Computed values

B19 VPt (uniaxially strained by +1.6% along [010]) was studied in LDA, where its N(E) within ~0.2 eV of EF equals 1.006 states/eV per atom and its mean carrier speed at the Fermi energy equals 3.055 10⁵ m/s.

orthorhombic Pb2Ge3C [Imm2, No. 44] was studied in MS-PBEl, where its heat of formation equals 0.50 eV per atom.

cubic TiRhIrIn [F-43m, No. 216] was studied in r2SCAN+rVV10, where its average volume per atom equals 15.6 Å3/atom.

In4Bi [P-3m1] (+1.6% uniaxial strain along [1-100]) was studied in MACE-MPA-0 (machine-learned potential), where its average volume per atom equals 28.9 Å3/atom.

Within PBEsol, tetragonal GeSi6C7 [I-4m2, No. 119] is found to have a hole effective mass (harmonic mean over directions) of 0.493 m0, a polycrystalline shear modulus in the Voigt-Reuss-Hill approximation of 180.7 GPa, a Hill Young's modulus EH of 424.1 GPa, an elastic stiffness constant C11 of 493.1 GPa and an elastic stiffness constant C12 of 23.26 GPa.

orthorhombic Nb2WSi6 [C222, No. 21] was studied in r2SCAN, where its lowest ω_opt(Γ) (< 0 if imaginary) equals 151.7 cm^-1.

trigonal TiMoS2Te2 [P3m1, No. 156] ([11-20], [0001] shear strain component = +4.5%) was studied in LDA, where its N(E) within ~0.2 eV of EF equals 0.394 states/eV per atom.

Within PBEsol, hexagonal LuAuSi [P63mc, No. 186] (fixed LaAuSi cell) is found to have a c-axis resistivity–mean free path product of 20.46 10⁻¹⁶ Ω m².